wurtzite SiC (hexagonal wurtzite as starting point) was studied in RPBE (remark: doubtful: it includes the strain energy of another functional's geometry), where its E − E(P63mc, form 1) equals 3.89 meV per atom.